Computed values

With rev-vdW-DF2, we obtain for an antiparallel bilayer of boron phosphide midway between Ab Ba and Ab Cb stacking (bottom-up stacking notation, uppercase anions) (remark: not checked against measurements) an energy relative to Ab Ba stacking of -19.73 meV per unit cell and an interlayer gap Δz between the interfacial atomic planes of 3.776 angstrom.